| Compound | Symmetry | Method | Result |
|---|---|---|---|
| I4 Pu1 Rb1 | C2/m, #12 | r2SCAN+rVV10 | NN Pu–I separation 3.05 Å; NN Rb–I separation 3.64 Å |
| Ni3In2Sn | P6/mmm | r²SCAN | distance between nearest nickel atoms 2.59 Å; NN Ni–Sn separation 2.59 Å; NN Ni–In separation 2.66 Å |
| C9H5Cl3N2O | P2_1/c, #14 | r2SCAN+rVV10 | NN C–H separation 1.08 Å; NN C–N separation 1.29 Å; NN C–O separation 1.34 Å; distance between nearest carbon atoms 1.38 Å; NN C–Cl separation 1.73 Å |
| Bi1 Gd1 Se3 | R3m, #160 | r2SCAN+rVV10 | NN Gd–Se separation 2.78 Å; NN Bi–Se separation 2.84 Å |
| Ca3Mg3In2Ga | P-62m | r²SCAN | NN Mg–Ga separation 2.86 Å; NN Mg–In separation 3.11 Å; NN Ca–Ga separation 3.22 Å |
| Mg2Cu2SbAs | Pm | r²SCAN | NN Cu–As separation 2.53 Å; NN Mg–Cu separation 2.54 Å; NN Cu–Sb separation 2.63 Å |
| Te3 Th1 Tl2 | C2/m, #12 | r2SCAN+rVV10 | NN Th–Te separation 3.12 Å; NN Tl–Te separation 3.33 Å |
| RuI3 | R-3 | r2SCAN+rVV10 | NN Ru–I separation 2.67 Å |
| Bi4O4ICl3 | P4mm | r2SCAN+rVV10 | NN Bi–O separation 2.32 Å; NN Bi–Cl separation 3.07 Å; NN Bi–I separation 3.34 Å |
| Cl14 Mn3 Rb6 | P3, #143 | r2SCAN+U+rVV10 | NN Mn–Cl separation 2.30 Å; NN Rb–Cl separation 3.20 Å |
| Ag2NiInF7 weberite | - | r2SCAN+U | NN Ni–F separation 1.97 Å; NN In–F separation 2.07 Å; NN Ag–F separation 2.35 Å |
| Mo5 Ta6 Zn1 | Immm, #71 | r²SCAN | NN Ta–Mo separation 2.74 Å; NN Ta–Zn separation 2.81 Å |
| Pt3 Si2 Sr1 | P6_3/mmc, #194 | r²SCAN | NN Pt–Si separation 2.42 Å; NN Sr–Pt separation 3.34 Å |
| Fe2 Li1 Mn2 O16 P4 | Pm, #6 | r2SCAN+U | NN P–O separation 1.49 Å; NN Fe–O separation 1.88 Å; NN Mn–O separation 1.89 Å; NN Li–O separation 1.90 Å |
| Sc2V2C3 | C2/m | r²SCAN | NN V–C separation 1.99 Å; NN Sc–C separation 2.30 Å |
| Mo1 Ni2 W1 | Pm, #6 | r²SCAN | distance between nearest nickel atoms 2.50 Å; NN W–Ni separation 2.57 Å; NN Mo–Ni separation 2.58 Å |
| IrCuZn2 | I4/mmm | r²SCAN | NN Cu–Zn separation 2.60 Å; NN Ir–Zn separation 2.60 Å |
| CsMgF3 | Pm-3m | r²SCAN | NN Mg–F separation 2.10 Å; NN Cs–F separation 2.97 Å |
| Ir2 Rh1 Te6 | C2/m, #12 | r²SCAN | NN Ir–Te separation 2.62 Å; NN Rh–Te separation 2.67 Å |
| S3 Se1 Y8 | R-3m, #166 | r2SCAN+rVV10 | NN Y–S separation 2.73 Å; NN Y–Se separation 2.80 Å |
| Br1 Cl3 Mn1 Tl2 | Immm, #71 | r2SCAN+U+rVV10 | NN Mn–Cl separation 2.48 Å; NN Mn–Br separation 2.62 Å; NN Tl–Cl separation 3.07 Å |
| MnV2S4 | C2/m | r²SCAN | NN V–S separation 2.34 Å; NN Mn–S separation 2.52 Å |
| As1 Ni1 Pu1 | P6_3/mmc, #194 | r²SCAN | NN Ni–As separation 2.36 Å; NN Pu–Ni separation 3.06 Å |
| Co1 Ga4 Pd2 Y1 | R-3m, #166 | r²SCAN | NN Co–Ga separation 2.53 Å; NN Pd–Ga separation 2.53 Å; NN Y–Ga separation 2.99 Å |
| Ca1 La2 Pt1 | R3m, #160 | r²SCAN | NN La–Pt separation 2.92 Å; NN Ca–La separation 4.12 Å |
| Al1 Ga5 Mn6 | Cmmm, #65 | r²SCAN | NN Mn–Ga separation 2.67 Å; NN Mn–Al separation 2.68 Å |
| Ni7 Pt5 | C222, #21 | r²SCAN | distance between nearest nickel atoms 2.53 Å; distance between nearest platinum atoms 2.59 Å; NN Ni–Pt separation 2.61 Å |
| Cr1 Mo1 O6 Sn1 | P4_2nm, #102 | r2SCAN+U | NN Mo–O separation 1.94 Å; NN Cr–O separation 1.98 Å; NN Sn–O separation 2.04 Å |
| Fe5 Sc1 Ta4 | P4/mmm, #123 | r²SCAN | NN Ta–Fe separation 2.56 Å; NN Sc–Fe separation 2.79 Å |
| Ag5 Br5 F2 | C2/m, #12 | r²SCAN | NN Ag–F separation 2.33 Å; NN Ag–Br separation 2.63 Å |
| CuNi(SO4)2 | P21/c | r2SCAN+U | NN S–O separation 1.46 Å; NN Cu–O separation 1.91 Å; NN Ni–O separation 2.02 Å |
| Cr1 Ga6 La2 | Fm-3m, #225 | r²SCAN | NN Cr–Ga separation 2.63 Å; NN La–Ga separation 3.23 Å |